First-principles data

With ωB97M-V//ωB97X-D3(BJ), we obtain for gaseous Rh(acac) (name: (acetylacetonato)rhodium) (remark: a ground state's spin is unsure; spin-contaminated) a ground-state spin multiplicity of 1. Calculations on Ir<sub>Si</sub> in alpha-quartz SiO<sub>2</sub> (charge +2, spin 1/2, about C2 symmetry, nucleus: Si with 4 O at 1.58 to 1.74 Å, 3.2 Å from the atom with the most spin, mean of 2 alike) with DD-PBE0 on HSE06 geometries yield a net spin on the atom (in its Voronoi cell) of 0.002 electrons. Calculations on the gas-phase dissociative ionization e⁻ + MgI(NH2) → Mg(NH2) + I⁺ + 2 e⁻ with r²SCAN-D4//ωB97X-D3(BJ) (remark: not checked against measurements) yield a thermochemical threshold energy at 0 K of 13.85 eV. Calculations on the reaction BHN(C(CH3)(NCH(CH3)2))(CH(CH3)2)* → iPr-amd* + BH* on Co(0001) (iPr-amd: N,N'-diisopropylacetamidinate) with harmonic transition-state theory on rev-vdW-DF2 (remark: this method missed its lab check on barriers) yield a log10 of the forward rate constant in s⁻¹ (200 °C) of 0.4, a log10 of the forward rate constant in s⁻¹ (300 °C) of 2.6, a log10 of the forward rate constant in s⁻¹ (400 °C) of 4.1 and a log10 of the backward rate constant in s⁻¹ (300 °C, per site at unit coverages) of 8.0. Calculations on gaseous CH3CH2CH2CO2 with ωB97M-V//ωB97X-D3(BJ) (remark: not checked against measurements) yield an adiabatic electron affinity of 3.31 eV. Calculations on the reaction MoOI4* → MoI4* + O* on Mo/Si-terminated tetragonal MoSi2(110) with optB88-vdW//rev-vdW-DF2 (remark: this method puts whole depositions too far uphill) yield a reaction energy (each species adsorbed separately) of -0.53 eV. With PBE0-D3(BJ)//ωB97X-D3(BJ), we obtain for the gas-phase dissociative ionization e⁻ + NbMe3 → NbMe2⁺ + CH3 + 2 e⁻ (remark: not checked against measurements) a thermochemical threshold energy at 0 K of 9.38 eV. With r²SCAN ΔSCF on r²SCAN+rVV10 geometries, we obtain for a C atom (in C5H7O2; bonded to 3 H and C; one of 2 alike) of reacted acetylacetone (enol) (split into C5H7O2 (on Hf) and H (on O)) on bare monoclinic HfO2(-111) (coverage 0.76 per nm²) (remark: not checked against measurements; other products may be lower) a core-level C 1s binding-energy shift (relative to C bonded to 3 H and C in gaseous Hacac, 1.50 Å from its heavy neighbour) of -0.63 eV, an initial-state part of the C 1s shift (relative to C bonded to 3 H and C in gaseous Hacac, 1.50 Å from its heavy neighbour) of 0.54 eV and a final-state (screening) part of the C 1s shift (relative to C bonded to 3 H and C in gaseous Hacac, 1.50 Å from its heavy neighbour) of -1.17 eV. With PBEsol, we obtain for perovskite SrZrO3 with 2 Ba for Sr in 8 formula units (one quasi-random cell, stress-free, space group P21/m, pseudocubic axes a ≤ b ≤ c, single domain at 0 K and fixed strain) (remark: the same calculation in r2SCAN+rVV10 missed its lab check) a lowest principal static permittivity of 36.0, a middle principal static permittivity of 42.8 and a highest principal static permittivity of 45.4. With HSE06 on r²SCAN geometries, we obtain for V substituting for Si at the Lomer dislocation in cubic Si [Fd-3m] (Burgers vector 1/2⟨110⟩, line along ⟨110⟩, glide plane (001), core structure: 5/7 ring, one defect per 15.4 Å of line) (remark: the same calculation in r2SCAN missed its lab check; the crystal between the cell's cores is strongly sheared) a binding energy to the dislocation (positive if they attract, charge -1) of 1.30 eV and a binding energy to the dislocation (positive if they attract, charge 0) of 1.23 eV. With r²SCAN+rVV10, we obtain for oxygen-deficient antipolar Pbca ZrO<sub>2</sub> with cation fractions of 6.25% La and 3.12% Ti compensated by vacancies at 1.56% of the oxygen positions (zero stress, one Zr<sub>29</sub>La<sub>2</sub>TiO<sub>63</sub> special quasirandom structure (SQS)) (remark: not checked against measurements) a shortest edge of the pseudocubic cell of 5.054 Å, a middle edge of the pseudocubic cell of 5.120 Å and a longest edge of the pseudocubic cell of 5.276 Å. Calculations on C at the Σ11 (332)[1-10] symmetric tilt grain boundary in fcc Cu (interstitial, 0.83 solute atoms per nm²) with r²SCAN + Landauer transport (remark: this method missed its lab check on pure metals' clean boundaries; may not be converged) yield a specific resistance added to the clean boundary's of 0.065 fΩ m², a specific resistance of 0.247 fΩ m², a mean electron reflection probability of 21.7 % and a Landauer conductance per area of 0.8774 ×10¹⁵ S/m².